Simulation summary

r2SCAN meta-GGA gives perovskite potassium zinc trifluoride (Pm-3m, cubic) ((110)-plane biaxial strain: +2.4%) an electron effective mass of 0.46 m₀. r2SCAN meta-GGA gives Ti$_{3}$HfSi$_{4}$ (Pmmm, orthorhombic) (uniaxial strain ε = -1% along [100]) a longest Si–X distance (X = first-shell neighbor) of 2.931 angstrom and an average lateral strain of 0.366 %.